Computed values

r2SCAN predicts that a (100)-oriented surface of Ti$_5$WZn$_2$ (I4/mmm) (4.5 Å film) has a mean density of states in a window of roughly ±0.2 eV centred on E$_F$ of 1.460 states/eV per atom. WC predicts that the (001) surface of MoRu6 (C2/m) (11.9 Å film) has a mean density of states in a window of roughly ±0.2 eV centred on E$_F$ of 1.180 states/eV per atom. PBEsol predicts that a (001) film of ScTiSi (about 7 Å thick (on the ordered crystal's own axes)) has a mean density of states in a window of roughly ±0.2 eV centred on E$_F$ of 0.807 states/eV per atom. r2SCAN gives V2RhC (P63/mmc) a mean density of states in a window of roughly ±0.2 eV centred on E$_F$ of 0.737 states/eV per atom. HSE06 gives the (100) surface of Pd5Au4Ag2 (P-1) (4.8 Å film) (remark: doubtful) a mean density of states in a window of roughly ±0.2 eV centred on E$_F$ of 0.441 states/eV per atom. mBEEF predicts that a (100)-oriented surface of CrRh (Cmmm) (8.6 Å film) has a mean density of states in a window of roughly ±0.2 eV centred on E$_F$ of 1.354 states/eV per atom. HSE12s gives a (11$\bar{2}$0)-oriented surface of Ca$_2$CuNi$_3$Si$_2$ (P3m1) (4.0 Å film) a mean density of states in a window of roughly ±0.2 eV centred on E$_F$ of 0.468 states/eV per atom. r²SCAN+SOC predicts that a (110)-oriented surface of LaScZn$_2$ (P4/mmm) (9.7 Å film) (remark: doubtful) has a mean density of states in a window of roughly ±0.2 eV centred on E$_F$ of 1.035 states/eV per atom. r²SCAN+SOC predicts that a (010)-oriented surface of HfN$_2$Zr$_3$ (Amm2) (11.4 Å film) has a mean density of states in a window of roughly ±0.2 eV centred on E$_F$ of 0.603 states/eV per atom. AM05 gives a (110)-oriented surface of CoGaTi$_2$ (P4/mmm) (5.9 Å film) a mean density of states in a window of roughly ±0.2 eV centred on E$_F$ of 0.830 states/eV per atom. r2SCAN predicts that a (10$\bar{1}$0)-oriented surface of AlLa$_6$Te$_2$ (P$\bar{6}$2m) (22.4 Å film) has a mean density of states in a window of roughly ±0.2 eV centred on E$_F$ of 1.248 states/eV per atom. r2SCAN predicts that a (110)-oriented surface of Al$_5$Ni$_3$Pt$_2$ (P2/m) (8.2 Å film) has a mean density of states in a window of roughly ±0.2 eV centred on E$_F$ of 0.508 states/eV per atom.